ordered Cd$_{0.5}$Zn$_{0.5}$Al$_{0.5}$In$_{1.5}$O$_4$ (R3m, #160)
functional: r2SCAN
remark: doubtful
hole eff. mass (directional harmonic avg.): 1.347 m₀

Ag2HgSnS3Se (Cm), -2% uniaxial strain along [010]
functional: HSE06
V/N: 25.5 Å³ per atom

La$_2$EuCaMg$_2$ (I4/mmm, #139)
functional: HSE06
V/N: 36.4 Å³ per atom

ZnTa2Se6 (P42/mnm)
functional: SevenNet-0 (machine-learned potential)
remark: without LO-TO splitting
highest Γ-point phonon frequency: 255 1/cm